formula, space group, case, theory, remark, result
2H-NbTe2, P6_3/mmc, -, PBEsol+DMFT, -, largest persistent d-electron local moment in the paramagnet 0.266 Bohr magnetons; largest instantaneous d-electron local moment 1.761 Bohr magnetons; m*/m_band 1.167
orthorhombic Zr3B4, Immm, "point defect H(i)⁰, 35-atom supercell", r2SCAN+rVV10, -, "near-Fermi-level density of states (DOS, window half-width ≈ 0.4 eV) 0.359 states/eV per atom"
monoclinic Ti2W2CoPt3Si8, C2/m, -, r2SCAN meta-GGA, doubtful: the cell and its end members may not have kept one structure, formation energy referenced to the P2/m phases of TiWPt2Si4 and TiWCo2Si4 -1.401 meV per atom
orthorhombic ZrTe5, Cmcm, "point defect Pd(Zr), 16.7% Pd substitution", r2SCAN+rVV10, -, lattice constant a 3.998 Å; b 14.76 Å; lattice parameter c 13.64 Å; average distance from the dopant site to its 8 nearest neighbors 3.104 Å; change in average atomic volume -1.259 %
monoclinic Bi5SbS4Te5, Cm, -, SG4, doubtful: it includes the strain energy of another functional's geometry, ΔH_f -0.21 eV/atom
WP4, C2/c, "(001) surface, 5.4 Å film", HSE06 hybrid DFT, -, calculated electronic band gap 0.00 eV
rhombohedral ZrCo3B2, R-3m, -, r2SCAN meta-GGA, -, "near-Fermi-level density of states (DOS, window half-width ≈ 0.4 eV) 0.498 states/eV per atom"
orthorhombic YbBr2, Pbca, -, DSH, 4f levels left out, calculated max. energy gap near E_F 6.518 eV; calculated energy separation between the highest filled and lowest empty states 6.518 eV
tetragonal Ti2Ag2Cu2AlGa, P-4m2, -, PET-OMAD-S (machine-learned potential), -, cell volume per atom 14.7 Å3/atom
trigonal ordered InP0.5Sb0.5, P3m1, "point defect In(P)⁰ (site 2 of 3), 36-atom supercell", r2SCAN+D3(BJ), "doubtful: the moment doesn't fit the electron count, so bands are partly filled on this k-mesh", total magnetic moment per cell 1.197 Bohr magnetons; maximum local spin moment 0.143 Bohr magnetons
triclinic AsTeS2, P1, "point defect Ge(As) (site 1 of 2), on 1 of 8 sublattice sites", HSE06 hybrid DFT, -, calculated max. energy gap near E_F 0.731 eV; calculated energy separation between the highest filled and lowest empty states 0.000 eV
monoclinic Ni4Au2Sn7, C2/m, "(001) surface, film thickness 8.2 Å", MACE-MPA-0 (machine-learned potential), -, surface energy γ 0.86 J m⁻²
Co2AgAl3, P4/mmm, "(110) surface, 6.0 Å film", HSE06 hybrid DFT, -, "near-Fermi-level density of states (DOS, window half-width ≈ 0.2 eV) 0.402 states/eV per atom"
tetragonal RbAgI2, I-4m2, -, r2SCAN-L, doubtful: it includes the strain energy of another functional's geometry, ΔH_f -1.09 eV/atom
tetragonal PtS, P4_2/m, "point defect Co(Pt) (site 3 of 3), 12.5% Co substitution", r2SCAN meta-GGA, -, total magnetic moment per cell 1 Bohr magnetons; maximum local spin moment 1.137 Bohr magnetons
monoclinic Pd2AuSn4, C2/m, -, r2SCAN meta-GGA, -, cell volume per atom 22.2 Å3/atom